Computed values

CuHg2AlS4 (copper mercury aluminum sulfide) (I-42m) / r2SCAN meta-GGA / volume 21.9 Å³ per atom
HfTeCl2 (R3m) / PBEsol+D3(BJ)+SOC / hole conductivity effective mass (directional harmonic mean) 0.563 m_0
Cs2Pt3Se4 (cesium platinum selenide) (Fmmm) / MACE-MPA-0 (machine-learned potential) / volume 31.3 Å³ per atom
TiSTe (P-3m1), -4.5% biaxial (0001) strain at constant perpendicular cell length / r2SCAN+rVV10 / electronic density of states near the Fermi level (within about 0.2 eV) 0.468 states/eV per atom / total energy per atom referenced to zero strain 43.36 meV/atom / mean in-plane stress (negative in compression) -7.300 GPa